Relaxed structures from a DFT study of a vacancy of N in Si2N2O (Cmc21)

They can include metastable forms, forms that only their symmetry keeps from distorting, and reference structures, such as a clean host or a free molecule. Many lattices were held, and may come from another functional. Learned potentials proposed many of the starting structures, and made any amorphous part.

A supercell with the defect (63 N, 32 O and 64 Si atoms, charge +3), relaxed in r2SCAN:
159
Lattice="4.4423 8.2515 -9.7118 -4.4423 -8.2515 -9.7118 -13.327 -2.7505 0" pbc="T T T"
N -1.963 -0.694 -18.712
Si -1.623 -0.867 -17.052
O -13.357 -4.071 -16.894
Si -7.164 -0.861 -16.949
O -8.797 -1.171 -16.781
N -2.545 -2.075 -16.266
N -1.928 0.65 -16.287
N -6.315 -2.105 -16.193
N -6.905 0.669 -16.215
Si -7.339 -4.675 -14.555
Si -2.865 -1.923 -14.587
Si -1.621 0.818 -14.617
Si -10.413 0.857 -14.617
Si -10.486 -4.692 -14.543
Si -5.981 -1.94 -14.513
Si -7.27 0.822 -14.541
O 0.002 1.222 -14.51
O -8.925 -4.328 -14.332
O -4.418 -1.584 -14.262
O -8.853 1.121 -14.319
Si -11.858 -1.876 -14.102
N -10.859 -6.183 -13.765
N -11.435 -3.451 -13.786
N -6.401 -3.444 -13.788
N -2.51 -3.431 -13.847
N -10.772 -0.669 -13.815
N -6.903 -0.676 -13.774
N -1.887 -0.691 -13.847
N -6.374 2.082 -13.804
N -2.493 2.059 -13.83
Si -2.902 -3.55 -12.19
Si -1.576 -0.828 -12.156
Si 1.573 4.675 -12.18
Si -10.487 -6.362 -12.09
Si -7.35 -6.341 -12.132
Si -11.759 -3.635 -12.07
Si -6.028 -3.592 -12.115
Si -10.383 -0.803 -12.099
Si -7.257 -0.806 -12.1
Si -5.99 1.939 -12.142
Si -2.856 1.924 -12.149
Si -1.566 4.675 -12.149
O -8.92 -6.708 -11.853
O -13.334 -3.928 -11.862
O -4.448 -3.933 -11.885
O -4.426 1.601 -11.879
O 0.007 4.34 -11.923
O -8.835 -1.133 -11.847
N -15.222 -7.518 -11.461
N -6.983 -4.818 -11.379
N -11.385 -2.062 -11.436
N -6.361 -2.063 -11.361
N -2.539 -2.045 -11.42
N -10.827 0.689 -11.402
N -1.917 0.686 -11.412
N -2.479 3.429 -11.393
N -6.355 3.46 -11.405
N 1.943 6.173 -11.42
N -11.503 -7.558 -11.318
N -10.814 -4.839 -11.35
N -6.915 0.725 -11.33
Si -15.037 -7.385 -9.809
Si -5.947 3.651 -9.778
Si 1.563 6.315 -9.751
Si -16.238 -10.164 -9.691
Si -6.036 -7.426 -9.731
Si -10.46 -4.681 -9.675
Si -7.32 -4.666 -9.7
Si -11.747 -1.917 -9.722
Si -6.014 -1.895 -9.689
Si -2.894 -1.865 -9.744
Si -10.5 0.834 -9.717
Si -1.545 0.828 -9.736
Si -7.378 0.867 -9.681
Si -2.809 3.561 -9.717
Si -1.548 6.302 -9.712
Si -11.759 -7.47 -9.623
O -8.935 1.194 -9.457
O 0.02 1.17 -9.506
O 0.007 6.658 -9.488
O -4.468 -7.12 -9.425
O -8.895 -4.376 -9.412
O -4.45 -1.543 -9.44
O -4.4 3.827 -9.449
O -13.441 -7.382 -9.069
N -15.326 -8.89 -9.006
N -6.939 -6.18 -8.969
N -11.39 -3.425 -8.968
N -2.535 -3.392 -9.004
N -10.812 -0.689 -8.979
N -1.921 -0.674 -8.981
N -2.445 2.066 -8.965
N -6.911 4.836 -8.978
N 1.904 4.813 -8.97
N -11.318 -8.956 -8.916
N -10.903 -6.176 -8.917
N -6.396 -3.41 -8.946
N -6.915 -0.611 -8.927
N -1.927 4.811 -8.938
N -6.653 2.285 -8.788
Si -14.313 -8.459 -7.733
Si -7.465 3.838 -7.734
Si -10.446 -6.316 -7.255
Si -7.306 -6.332 -7.307
Si -11.762 -3.574 -7.286
Si -6.009 -3.587 -7.275
Si -2.893 -3.531 -7.315
Si -10.454 -0.835 -7.294
Si -7.311 -0.848 -7.26
Si -1.564 -0.816 -7.299
Si -2.823 1.915 -7.301
Si -1.558 4.635 -7.264
Si 1.553 4.649 -7.293
O -4.406 1.519 -7.157
Si -5.96 1.84 -7.2
O -8.876 -6.663 -7.054
O -13.329 -3.934 -7.053
O -4.429 -3.94 -7.038
O -8.882 -1.169 -7.046
O 0 4.27 -7.021
N -15.152 -7.496 -6.615
N -2.531 -2.037 -6.559
N -10.805 0.684 -6.552
N -10.826 -4.808 -6.522
N -6.929 -4.836 -6.531
N -11.403 -2.06 -6.541
N -6.373 -2.078 -6.515
N -6.926 0.647 -6.477
N -1.916 0.688 -6.532
N -6.403 3.367 -6.494
N -2.535 3.427 -6.523
Si -7.313 -4.669 -4.865
Si -11.776 -1.913 -4.867
Si -2.876 -1.909 -4.875
Si -10.462 0.822 -4.873
Si -1.58 0.836 -4.85
Si -10.455 -4.653 -4.85
Si -6.014 -1.922 -4.837
Si -7.328 0.811 -4.81
O -8.881 -4.346 -4.606
O -4.442 -1.595 -4.592
O -8.895 1.156 -4.602
O -0.013 1.178 -4.593
N -2.5 -3.451 -4.155
N -11.393 -3.418 -4.101
N -6.385 -3.437 -4.103
N -10.833 -0.683 -4.114
N -6.945 -0.686 -4.055
N -1.93 -0.69 -4.117
N -2.552 2.057 -4.101
Si -11.773 -3.555 -2.434
Si -10.469 -0.84 -2.449
Si -7.347 -0.849 -2.392
Si -1.57 -0.828 -2.443
O -13.328 -3.918 -2.163
O -8.914 -1.195 -2.151
N -6.393 -2.076 -1.661
N -11.42 -2.044 -1.659
N -1.943 0.684 -1.691
